Crystal & Symmetry & System & Method & Result \\
\hline
PdSSe & No. 14 & +0.5% biaxial strain in the (001) plane & rev-vdW-DF2 & longest distance from Pd to its first shell of neighbours 2.464 Å; strain normal to the (001) plane -0.226 % \\
O$_{9}$Pb$_{3}$SnTi$_{2}$ & No. 123 & - & PBE0 & computed band gap 3.66 eV \\
NbO$_{4}$Zr & No. 115 & -1.5% biaxial strain in the (001) plane & r2SCAN meta-GGA & computed band gap 0.00 eV \\
CdMg$_{2}$O$_{4}$Zn & No. 5 & - & MACE-MPA-0 (machine-learned potential) & transverse speed of sound in a polycrystal 3.446 km/s; elastic Debye temperature 518.8 K \\